First-principles data

[DFT-PBEsol] Ir₂VW (Imma, #74) (remark: doubtful: the cell and its end members may not have kept one structure): mixing energy relative to VIr and WIr in the Cmmm structure = 22.00 meV atom⁻¹